{"compound": "GaN", "system": "Cd substituting for Ga next to B substituting for Ga, most favourable atomic arrangement for each defect charge", "method": "HSEsol", "remark": "not checked against measurements", "relaxation volume (charge -1, Fermi level at the valence band top) [Å³]": -5.0, "relaxation volume (charge -1, Fermi level at the conduction band bottom) [Å³]": -10.9, "slope of the formation energy with tensile biaxial strain in the (001) plane (charge -1, Fermi level at the valence band top) [meV/%]": 116, "slope of the formation energy with tensile strain under uniaxial stress along [100] (charge -1, Fermi level at the valence band top, minimum over orientations) [meV/%]": 15, "slope of the formation energy with tensile strain under uniaxial stress along [100] (charge -1, Fermi level at the valence band top, maximum over orientations) [meV/%]": 53}